First-principles data

- trigonal AlGa<sub>2</sub>N<sub>3</sub> (No. 156): DFT-PBEsol isotropic shear modulus μ (Hill approximation) 110.2 GPa, Hill-averaged Young's modulus 277.8 GPa, C<sub>11</sub> 375.7 GPa, C<sub>12</sub> 118.5 GPa, C<sub>13</sub> 85.24 GPa
- rock-salt SnSe (Fm-3m): DFT-PBEsol isotropic shear modulus μ (Hill approximation) 30.88 GPa, Hill-averaged Young's modulus 78.71 GPa, C<sub>11</sub> 146.4 GPa, C<sub>12</sub> 14.02 GPa, C<sub>44</sub> 17.49 GPa, largest normal-mode wavenumber at the simulation cell's Brillouin-zone center 90.21 cm⁻¹ [expt.: SnSe (Pnma): Young's modulus 26.4 GPa (ultrasonic pulse echo); SnSe (α, Pnma): shear modulus 16 GPa]